Ag3 Pd1 (space group I4/mmm, tetragonal)
functional: DFT (r2SCAN)
ρλ along the worst axis: 11.0 ×10⁻¹⁶ Ω m²

Cu1 Ni1 Ti1 Zn1 (space group F4̄3m, cubic)
functional: DFT (r2SCAN)
Ti 3d PDOS per atom integrated over occupied states: 3.1
mean energy of the filled titanium 3d states measured from the Fermi level: -2.11 eV
Ni 3d PDOS per atom integrated over occupied states: 8.9
mean energy of the filled nickel 3d states measured from the Fermi level: -2.06 eV
Cu 3d PDOS per atom integrated over occupied states: 9.7
mean energy of the filled copper 3d states measured from the Fermi level: -3.62 eV

Ba1 Cu2 (space group I4₁/amd, tetragonal)
functional: DFT (r2SCAN)
bare conduction-electron plasma energy Ep: 3.37 eV
smallest principal value of unscreened ħω_p: 3.17 eV
ħω of the lowest plasmon: 6.99 eV
plasmonic FOM (−Re ε/Im ε) at 633 nm: 0.62
solar absorptance of an opaque sample: 42 %
visible light transmittance of a 10 nm film: 37 %

TlCuPO4 (space group C2/c)
functional: DFT (r2SCAN)
VB1–VB2 splitting in the spin channel of the VBM: 0.00 eV

Ag1 F6 Zr1 (space group P1̄, triclinic)
functional: DFT (r2SCAN)
elastic modulus c11: 33.9 GPa
elastic modulus c12: -4.5 GPa
elastic modulus c13: 17.8 GPa
elastic modulus c22: 22.4 GPa
elastic modulus c23: 14.1 GPa
elastic modulus c33: 51.2 GPa

Ca2RhAg (space group Fm-3m)
functional: DFT (r2SCAN)
mean atomic volume: 21.9 Å3/atom

Cr2 Cs1 Mn1 O8 (space group P1̄, triclinic)
functional: r²SCAN+U
electron effective mass at 19° from the a axis: 12 m_e
electron effective mass m* along a direction tilted 19° from the reciprocal axis b*: 29 m_e

Br4 Cs1 In1 Pb1 (space group I4mm, tetragonal)
functional: r²SCAN+rVV10
mean atoms-in-molecules (AIM) basin volume for Cs: 41.3 Å^3
mean atoms-in-molecules (AIM) basin volume for Pb: 23.9 Å^3
mean atoms-in-molecules (AIM) basin volume for In: 38.8 Å^3
mean atoms-in-molecules (AIM) basin volume for Br: 43.3 Å^3